With r²SCAN+rVV10, we obtain for potassium hexabromoosmate(IV) [I4/mmm, No. 139] a me* (∥ ab) of 5.2 m_e and a me*[001] of 2.8 m_e. Calculations on Ni1 O4 Pb1 Pd1 [Imma, No. 74] with r²SCAN+U yield a me* (∥ ab) of 1.0 m_e and a me*[001] of 0.59 m_e. Calculations on Cs3 O4 Pt2 [Cmcm, No. 63] with r2SCAN yield a me*[001] of 7.3 m_e, a me*[100] of 16 m_e and an electron effective mass along [010] of 34 m_e. Calculations on K1 O4 Pu1 Sr1 [Cm, No. 8] with r2SCAN yield an electron effective mass along [010] of 16 m_e.